Calculated properties

Formula & Space group & Functional & Result \\
\hline
TaAlGe & Fdd2 & DFT-r2SCAN & shear modulus 101 GPa; Young's modulus 251 GPa; Poisson ratio 0.24; density 9.68 g/cm³; hydrostatic bulk modulus 157 GPa; universal anisotropy index 0.58 \\
Sr$_2$Mg$_6$Zn$_3$ & P$\bar{6}$2m & DFT-r2SCAN & width of hyperbolic range 0.00 eV; mean interband ε2 from 800 to 2500 nm 42 \\
LaY5In3 & P63/mcm & DFT-r2SCAN & elastic constant (C11) 94.2 GPa; elastic constant (C12) 50.5 GPa; elastic constant (C13) 24.2 GPa; elastic constant (C33) 95.2 GPa; elastic constant (C44) 37.1 GPa \\
La3Pd7Ag2 & R-3m & DFT-r2SCAN & bulk modulus 115 GPa \\